Calculated properties

B3LYP-D4/C-PCM with no outer waters predicts that the aqueous [Fe(C3H2O4)(OH)(H2O)3] complex (octahedral, sextet, ligand bound by 2 carboxyl O; ligand, in any protonation state: malonate) has a Fe–O(carboxy) bond length, shortest of 1.964 Å, a maximum bond length d(Fe–O) to the ligand's carboxyl oxygen of 1.991 Å, a Fe–OH distance of 1.866 Å, a distance from Fe to the nearest coordinated water oxygen of 2.151 Å and a d_max(Fe–OH2) of 2.208 Å.